Computed values

compound; symmetry; system; theory; outward displacement from the bulk site (normal to the vicinal surface) [Å]; mean change in its bond lengths from the bulk [%]; centre of its occupied d states (relative to the Fermi level) [eV]; atomic magnetic moment [μB]
cubic cobalt metal; #225; close-packed B-type step (triangular microfacet) on the (111) surface, unreconstructed, one layer high, from the vicinal (331) surface with terraces 5.0 Å wide, for the Co atom with 11 neighbours within 2.94 Å; DFT (PBEsol); 0.04; -0.4; -2.22; 1.60